Calculated properties

r²SCAN gives MnNi6Ga [No. 123] a net magnetic moment of 0.81 μB per atom.
HISS gives yttrium at the barium position (Y_Ba) in Ba2LaRuO6 [No. 2] (1 out of 6) (remark: not the ground state; doubtful: differences from other cells or methods may come from unequal k-meshes, smearings or other settings) a largest spin moment on one atom of 1.999 μB.
r²SCAN gives Mg2NiPdO6 [No. 146] a theoretical band gap of 1.43 eV.
r²SCAN predicts that the (101) surface of Ti5CuAl4 [P4/mmm] (8.3 Å film) has a work function of 3.76 eV.
r²SCAN predicts that S substituting for I (2-fold site) in a sheet of PdTeI2 (25% S) has a lattice constant a of 3.953 Å, a lattice constant b of 7.125 Å, a height between the outermost atoms of 6.915 Å, a mean distance from the doped site to its 2 nearest neighbours of 2.707 Å and a change in area per atom of -1.402 %.
HSE predicts that the (001) surface of HfIn2 [I41/amd] (13.4 Å film) has a theoretical band gap of 0.00 eV.
HSE predicts that Be3ZnTe3S [No. 160] has a theoretical band gap of 2.56 eV.
HISS gives a neutral arsenic vacancy defect (Vac_As) (site 3 of 3) in Ga7AlN5As3 [No. 8] (supercell of 32 atoms) a density of states within about 0.4 eV of the Fermi level of 0.088 states/eV per atom.
mBEEF gives molybdenum at the niobium position (Mo_Nb) in cubic BaNbO3 (1 out of 8) a density of states within about 0.4 eV of the Fermi level of 0.209 states/eV per atom and a largest spin moment on one atom of 1.926 μB.
PET-OMat-S (machine-learned potential) gives Mg2Zn3SSe4 [Cm] a bulk modulus of 53 GPa.
r2SCAN+D4 gives BaZn2Al [No. 160] a density of states within about 0.2 eV of the Fermi level of 0.699 states/eV per atom and a mean Fermi velocity of 4.007 10⁵ m/s.
r2SCAN+D3(BJ) predicts that antimony at the sulfur position (Sb_S) in 1T-VS2 [No. 164] (1 out of 18) (remark: doubtful: it includes the strain energy of another functional's geometry) has a substitution energy of 1.63 eV.
PET-OMAD-S (machine-learned potential) predicts that platinum at the gold position (Pt_Au) (site 3 of 3) in Ba2AgAu4Sb3 [No. 21] (1 out of 12) has a substitution energy of -0.38 eV.
TASK gives gallium at the tin position (Ga_Sn) in ZrSnS2Se2 [No. 2] (1 out of 4) a theoretical gap between filled and empty levels of 0.000 eV.
vdW-DF2 gives a neutral zinc vacancy defect (Vac_Zn) (site 1 of 3) in Zr4NbZn5 [No. 123] (pure-element reservoirs, 40-atom supercell) (remark: doubtful: it includes the strain energy of another functional's geometry) a formation energy of 1.07 eV.
HSE06+D3(BJ) predicts that NbW4S10 [No. 8] has a density of states within about 0.4 eV of the Fermi level of 0.176 states/eV per atom.